First-principles data

With GGA-PBEsol, we obtain for ZrTiVO (Immm, orthorhombic) an average distance from V to its 2 nearest neighbors of 2.021 Å.